Hf2SnS6 (space group #164), under 0.5 GPa pressure by rVV10 (remark: without LO-TO splitting) -> highest-frequency Γ mode without LO–TO splitting 342 cm-1
CsKNb2O6 (space group #160) by r2SCAN (remark: without LO-TO splitting) -> highest-frequency Γ mode without LO–TO splitting 857 cm-1
RbKInF5 (space group #47) by r2SCAN (remark: without LO-TO splitting) -> highest-frequency Γ mode without LO–TO splitting 561 cm-1
Ca6Al2N (space group #12) by MACE-MPA-0 (machine-learned potential) (remark: without LO-TO splitting) -> highest-frequency Γ mode without LO–TO splitting 367 cm-1
YNi3Cu2 (space group #191), ε_biax = -0.75% in the (0001) plane by PBEsol (remark: without LO-TO splitting) -> highest-frequency Γ mode without LO–TO splitting 319 cm-1
Ge2BiSbSe5 (space group #8), +1% uniaxial strain parallel to [100] by r2SCAN (remark: without LO-TO splitting) -> highest-frequency Γ mode without LO–TO splitting 208 cm-1
IrAgCuAl (space group F-43m) by LDA (remark: without LO-TO splitting) -> highest-frequency Γ mode without LO–TO splitting 291 cm-1
In2MnCdF6 (space group Fm-3m) by r2SCAN (remark: not the ground state; without LO-TO splitting) -> highest-frequency Γ mode without LO–TO splitting 472 cm-1
Pd7Al (space group #225) by PBEsol (remark: without LO-TO splitting) -> highest-frequency Γ mode without LO–TO splitting 252 cm-1
Be2SSe (space group #122) by PBEsol (remark: without LO-TO splitting) -> highest-frequency Γ mode without LO–TO splitting 637 cm-1
TiNbSi2As2 (space group #99) by HISS (remark: without LO-TO splitting) -> highest-frequency Γ mode without LO–TO splitting 435 cm-1
PdAgZnIn (space group #216) by PBEsol (remark: without LO-TO splitting) -> highest-frequency Γ mode without LO–TO splitting 160 cm-1